At the PET-OMAD-S (machine-learned potential) level, I_S in rhombohedral V2CS (R-3m, rhombohedral) (sublattice concentration 1/7) shows a substitutional energy of 3.09 eV. At the DFT-r2SCAN level, P substituting for Si (site 9 of 10) in Sn3GeSi10 (Cm) (1 in 50) shows a substitutional energy of 0.49 eV. According to DFT-r2SCAN, B_Si (site 1 of 4) in trigonal ordered Ge0.75Si0.25 (P3m1, trigonal) (sublattice concentration 1/12) has a substitutional energy of 1.12 eV. At the DFT-r2SCAN level, P substituting for Ge in Sr4GeTeI2 (P2/m) (1 in 4) shows a substitutional energy of -1.41 eV. According to DFT-r2SCAN, I substituting for S in Hg5S2Te3 (I-4m2) (1 in 10) (remark: doubtful) has a substitutional energy of -0.36 eV. According to r2SCAN+D3(BJ)-ATM, Cu_Nb in δ′-NbN (sublattice concentration 1/18) has a substitutional energy of 3.72 eV. According to DFT (LDA), Bi_Mo in wolframite-type NiMoO4 (P2/c, monoclinic) (sublattice concentration 1/8) (remark: not the ground state; doubtful: it includes the strain energy of another functional's geometry) has a substitutional energy of 5.79 eV. At the DFT-r2SCAN level, Sb_Pt in a sheet of HfSnPtS6 (sublattice concentration 1/4) shows a substitutional energy of 0.92 eV. At the PET-OMAD-S (machine-learned potential) level, Ir_Ge (10-fold site) in orthorhombic Nb5Ge3 (Fmmm, orthorhombic) (sublattice concentration 1/12) shows a substitutional energy of 0.64 eV. According to DFT-PBEsol, In substituting for Zn in ZnCdTe2 (R3m) (1 in 7) (remark: doubtful) has a substitutional energy of 0.73 eV. At the LDA+SOC level, Ge_C in tetragonal Si2C (I41/amd, tetragonal) (sublattice concentration 1/10) shows a substitutional energy of 0.75 eV. At the SevenNet-0 (machine-learned potential) level, Fe_Pd in orthorhombic ScPtPdNi (Pmmm, orthorhombic) (sublattice concentration 1/8) shows a substitutional energy of 0.85 eV. At the r2SCAN+SOC level, As_S (site 1 of 6) in trigonal Cd7HgS6Te2 (P3m1, trigonal) (sublattice concentration 1/18) (remark: doubtful: it includes the strain energy of another functional's geometry) shows a substitutional energy of 2.17 eV. At the PET-OMat-S (machine-learned potential) level, Cl_S in cubic ordered ZnS0.25Se0.75 (P-43m, cubic) (sublattice concentration 1/4) shows a substitutional energy of 0.43 eV. At the DFT-r2SCAN level, As_Ti in L12 TiRh3 (sublattice concentration 1/8) shows a substitutional energy of 2.00 eV. According to DFT-HSE06, Ge substituting for Ir in fcc Ir (Fm-3m) (1 in 27) has a substitutional energy of 0.46 eV. At the r2SCAN+D3(BJ) level, In_Mg in monoclinic MgV2O6 (C2/c, monoclinic) (sublattice concentration 1/4) shows a substitutional energy of 3.26 eV. At the mBEEF level, Cd_Mg (10-fold site) in orthorhombic Mg5YPt (Cmcm, orthorhombic) (sublattice concentration 1/30) (remark: doubtful: it includes the strain energy of another functional's geometry) shows a substitutional energy of -0.46 eV. According to PET-OMat-S (machine-learned potential), Al_Ge in hexagonal Co6SiGe2 (P-62m, hexagonal) (sublattice concentration 1/6) has a substitutional energy of -0.36 eV. According to PET-OMat-S (machine-learned potential), W_Mo in cubic TiMoCoAl (F-43m, cubic) (sublattice concentration 1/8) has a substitutional energy of 0.19 eV. According to MACE-MPA-0 (machine-learned potential), As_Te (next to 3 Cd and 1 Mg) in monoclinic MgCd3S3Te (Cm, monoclinic) (sublattice concentration 1/4) has a substitutional energy of 0.92 eV. According to DFT-r2SCAN, Ga_Sn (site 1 of 2) in tetragonal MgZnSn2As4 (I-4, tetragonal) (sublattice concentration 1/10) has a substitutional energy of 0.16 eV. At the MS1 level, Ga_Ti in tetragonal Ti2C (I41/amd, tetragonal) (sublattice concentration 1/16) (remark: doubtful: it includes the strain energy of another functional's geometry) shows a substitutional energy of 2.11 eV. According to DFT-r2SCAN, P_Se (site 2 of 3) in monoclinic Cd6S2Se3Te (Cm, monoclinic) (sublattice concentration 1/9) has a substitutional energy of 2.16 eV. According to DFT-r2SCAN, Ge_Al in cryolite (Na3AlF6) (sublattice concentration 1/4) (remark: doubtful: two programs disagree under PBEsol) has a substitutional energy of 7.28 eV. At the r2SCAN+rVV10 level, Al_In (12-fold site) in trigonal Ca3In4Ge2 (P31m, trigonal) (sublattice concentration 1/12) shows a substitutional energy of 0.24 eV. At the DFT-HSE06 level, Pt_Si in hexagonal SiO2 (P6322, hexagonal) (sublattice concentration 1/12) shows a substitutional energy of 11.89 eV. According to vdW-DF2, Si substituting for As in Tl2CuAsO4 (P21) (1 in 4) (remark: doubtful: it includes the strain energy of another functional's geometry) has a substitutional energy of -3.99 eV. According to PET-MAD-S 1.6 (machine-learned potential), Ga_Pt (6-fold site) in trigonal LaPt4Ni (P-31m, trigonal) (sublattice concentration 1/24) has a substitutional energy of -0.42 eV. At the SevenNet-0 (machine-learned potential) level, Mo_Si in trigonal TaSi2 (P3212, trigonal) (sublattice concentration 1/18) shows a substitutional energy of 0.46 eV. According to DFT-HSE06, Ni_Ge in stannite Cu2ZnGeTe4 (sublattice concentration 1/4) (remark: doubtful: it includes the strain energy of another functional's geometry) has a substitutional energy of 1.24 eV. At the PET-OMat-S (machine-learned potential) level, Co_Mo in trigonal Mo2C (P-31m, trigonal) (sublattice concentration 1/18) shows a substitutional energy of 1.02 eV.